Simulation summary

Formula & Case & Functional & Remark & Result \\
\hline
Mo(CO)6(a) → Mo(CO)5(a) + CO(a) on hydrogen-precovered molybdenum (110) at 11.4 H nm⁻² & surface cell area 1.75 nm² & optB88-vdW//rev-vdW-DF2 & the same calculation in rev-vdW-DF2 missed its lab check on clean surfaces' barriers & activation barrier from the adsorbed reactant 0.06 eV; energy of the transition state relative to the gas-phase reactant -3.43 eV; energy of the transition state less that on the clean surface, both relative to the gas 0.95 eV \\
cyclo[C(C(C)(CH$_{3}$))CHCC(CH$_{2}$)CHCH](ads) → cyclo[C(C(C)(CH$_{3}$))CCC(CH$_{2}$)CHCH](ads) + H(ads) on Ru(0001) & - & RPBE//rev-vdW-DF2 & - & activation barrier from the adsorbed reactant 0.58 eV \\